[HSE06 hybrid DFT] wurtzite gallium nitride, Sc_Ga–N_i complex, charge 0, spin 1/2, about C1 symmetry, nucleus: Sc with 5 N at 2.01 to 2.16 Å, part of the defect, 2.01 Å from the atom with the most spin (remark: transition-metal guests' couplings missed their lab check): principal ⁴⁵Sc hyperfine value (smallest in size) = -5.91 MHz, principal ⁴⁵Sc hyperfine value (middle in size) = -12.7 MHz, principal ⁴⁵Sc hyperfine value (largest in size) = -15.9 MHz, core-polarization part of the isotropic ⁴⁵Sc hyperfine coupling = 1.43 MHz
[r2SCAN with half a core hole] a-InGaZnO (In:Ga:Zn = 2:1:1), O atom (neighbours In at 2.04 Å (which has 4 O), In at 2.16 Å (5 O), In at 2.17 Å (6 O)), sample 7, generated by quenching, no defect introduced, smeared by 1 eV, energy axis anchored to the peak position measured for ZnO (remark: such values missed their lab check; a learned potential made the glass): onset of the O K-edge absorption (where the cross-section reaches 0.25 Mb) = 530.86 eV, centroid of the O K-edge absorption (over 528 to 548 eV) = 538.24 eV, peak energy of the O K-edge absorption (1st of 4 peaks) = 533.9 eV, peak energy of the O K-edge absorption (2nd of 4 peaks) = 536.6 eV, peak energy of the O K-edge absorption (3rd of 4 peaks) = 539.4 eV, peak energy of the O K-edge absorption (4th of 4 peaks) = 544.5 eV
[r2SCAN meta-GGA] a-InGaZnO (In:Ga:Zn = 1:3:6), Ga atom (bonded to 4 O; 3.87 Å from the defect) at interstitial H (charge -1; as H on metal; nearest metals Zn at 1.7 Å, Ga at 1.7 Å, Zn at 2.5 Å, Zn at 2.9 Å and Zn at 3.1 Å) (remark: such values missed their lab check; a learned potential made the glass; usually not the lowest form at this charge): quadrupole coupling C_Q of ⁷¹Ga = -17.9 MHz, field-gradient asymmetry η = 0.70
[r2SCAN ΔSCF] diamond (carbon), As_C–Be_C complex, charge +1, atom: As with 6 C at 1.84 to 2.30 Å and 1 Be at 1.97 Å, part of the defect (remark: such values missed their lab check; one k-point can split like atoms by about 0.3 eV): core-level As 3d binding-energy shift (relative to As on C's site at charge +1) = -0.20 eV, initial-state part of the As 3d shift (relative to As on C's site at charge +1) = 0.20 eV, final-state (screening) part of the As 3d shift (relative to As on C's site at charge +1) = -0.40 eV
[LAK on r2SCAN geometries] InAs:Sb (F-43m, [Sb] = 1.1×10²¹ cm⁻³, 6.25% of the As sublattice), neutral dopant repeated periodically, cell clamped at the dopant-free r2SCAN+rVV10 lattice, SO coupling ignored (remark: not checked against measurements): band velocity relative to the undoped band's (corrected for the array's band folding, conduction band, at the level that one electron per dopant would reach) = 1, spectral weight kept by the unfolded band (conduction band, at the level that one electron per dopant would reach) = 96 %, share of the band on Sb (conduction band, at the level that one electron per dopant would reach) = 2.5 %, share of the band on the replaced atom before doping (conduction band, at the level that one electron per dopant would reach) = 2.9 %
[HSE06 on r2SCAN geometries] heavily S-doped 4H-SiC (P6_3mc) with 6.25% substitution on the Si sublattice (3.0×10²¹ cm⁻³), neutral dopant in a periodic supercell, quasi-cubic site with 4 C neighbors, undoped r2SCAN lattice parameters, C_s site symmetry, without SOC (remark: not checked against measurements): shift on doping of the lowest level into which the conduction band edge splits = -0.269 eV, spectral weight of the lowest level into which the conduction band edge splits = 24 %, shift on doping of the second-lowest level into which the conduction band edge splits = -0.095 eV, spectral weight of the second-lowest level into which the conduction band edge splits = 19 %, shift on doping of the third-lowest level into which the conduction band edge splits = -0.045 eV, spectral weight of the third-lowest level into which the conduction band edge splits = 25 %
[HSE06 hybrid DFT] F on O's site in amorphous In-Ga-Zn oxide (In:Ga:Zn = 5:1:3), at an O site originally bonded to Zn at 1.99 Å, In at 2.05 Å, In at 2.09 Å (remark: a learned potential made the glass; not checked against measurements; one site in one model): Fermi level, counted upwards from the conduction band minimum, at which the ion takes two electrons and parts into a neutral O vacancy and a distant ion (charge +1) = 0.49 eV
[DFT (PBEsol)] β-phase Si3N4 (0001) surface with areal densities of 6.0 NH2/nm² and 6.0 NH/nm², band of the Si-N stretch of NH2 bonded to Hf and Si (3 modes per cell) at the reacting site after the step N-H* + HfI4 → N-HfI3* + HI, 1.5 nm² supercell (remark: the product may have lower forms): mean length of the stretching bonds = 1.762 Å
[HSE06 hybrid DFT] diamond cubic silicon (space group Fd-3m, #227), Bi_Si–V_Si complex, charge -1, spin 1, about C3v symmetry, nucleus: Si with 3 Si at 2.34 to 2.36 Å, with the most spin, mean of 3 alike (remark: the isotropic part lacks core polarization): isotropic ²⁹Si hyperfine coupling a = -168 MHz, axial ²⁹Si hyperfine coupling b (A∥ = a + 2b) = -18.6 MHz
[rev-vdW-DF2//r2SCAN+rVV10] bare α-MoO3(010), ligand transfer O* + POCl3 → O-POCl2* + Cl*, which hands Cl to a top Mo atom (originally bonded to 6 O), 1.29 nm² cell (remark: not checked against measurements; the slab may be too thin): activation barrier (from the adsorbed state) = 2.06 eV, transition-state energy (relative to the separated reactants) = 1.69 eV, reverse barrier = 1.32 eV, overall barrier (largest rise from any state to a later one) = 2.06 eV
[r2SCAN meta-GGA] amorphous In-Ga-Zn oxide (In:Ga:Zn = 3:2:1), O atom (bonded to 3 In and 1 Zn; to 3 In and 2 Zn without the defect; 1.50 Å from the defect) at an O vacancy (charge +2; the missing O was bonded to 2 In, 1 Ga and 1 Zn; nearest metals Ga at 2.0 Å, In at 2.1 Å, Zn at 2.2 Å, In at 2.2 Å and In at 3.4 Å) (remark: not checked against measurements; a learned potential made the glass; without the cell's charged background, about 0.2 eV higher per unit of positive charge; with the core hole its sign may differ): initial-state O 1s binding-energy shift (relative to its element's mean in the defect-free film) = 0.09 eV, initial-state O 1s binding-energy shift (relative to the same atom without the defect) = 0.52 eV
[detailed balance with unit sticking on optB88-vdW//rev-vdW-DF2] adsorbed SiCl3N(C(CH3)(NCH3))(CH3) on Ni/Si-terminated (010) NiSi (b < a < c) (remark: the same calculation in rev-vdW-DF2 missed its lab check on binding energies; a lower, chelated state may have been missed): log10 of the desorption rate constant in s⁻¹ (200 °C) = 1.9, log10 of the desorption rate constant in s⁻¹ (300 °C) = 5.1, log10 of the desorption rate constant in s⁻¹ (400 °C) = 7.3